When the reaction Ir(C2H5)(CO)3* → Ir(CO)3* + C2H5* on Ir(111) is calculated with rev-vdW-DF2, the Ir–C distance in the transition state, breaking bond is 2.26 Å, the TS imaginary mode frequency with a frozen slab (absolute value) is 310 1/cm, the q_ads(TS), net Bader charge is -0.58 e and the ZPE difference between transition state and initial state is -0.08 eV.